First-principles data

Formula; Space group; System; Theory; Result
H2CdSnO4; P2/m; in the unit cell of H2CdGeO4; DFT (PBEsol); "mean distance to the nearest neighbour 1.410 Å; mean distance from the Sn site to its 6 nearest neighbours 2.031 Å"
InGaSb2; P3m1; sheared by +1.8% between the [1-100] and [0001] axes; DFT (PBEsol); "mean distance to the nearest neighbour 2.711 Å; shortest distance from Ga to its first shell of neighbours 2.662 Å; longest distance from Ga to its first shell of neighbours 2.704 Å"
CuTiS2; R-3m; in the unit cell of CuCrS2; DFT (PBEsol); "mean distance to the nearest neighbour 2.139 Å; mean distance from the Ti site to its 6 nearest neighbours 2.403 Å"
Ta4Ru2N3; C2/m; in the unit cell of Ta4Nb2N3; DFT (PBEsol); "mean distance to the nearest neighbour 2.130 Å; mean distance from the Ru site to its 3 nearest neighbours 2.193 Å"
Co2Ni3Si10; I4/mmm; -4.5% equibiaxial strain in (001), other strain components zero; DFT (PBEsol); "mean distance to the nearest neighbour 2.225 Å; shortest distance from Co to its first shell of neighbours 2.206 Å; longest distance from Co to its first shell of neighbours 2.254 Å"
PbCdTe2; R-3m; +1% equibiaxial strain in (11-20), other strain components zero; DFT (PBEsol); "mean distance to the nearest neighbour 3.071 Å; shortest distance from Te to its first shell of neighbours 3.022 Å; longest distance from Te to its first shell of neighbours 3.226 Å"
Ti2N2ClBr; Pmm2; +1.5% equibiaxial strain in (001), other strain components zero; PBE+D3(BJ); "mean distance to the nearest neighbour 2.183 Å; shortest distance from N to its first shell of neighbours 2.006 Å; longest distance from N to its first shell of neighbours 2.027 Å"
IrGa; Pm-3m; on the lattice of CoGa; DFT (PBE); "mean distance to the nearest neighbour 2.503 Å; mean distance from the Ir site to its 8 nearest neighbours 2.503 Å"